* LaYGa2O6 (R32): DFT-PBEsol calculated band gap E_g 3.84 eV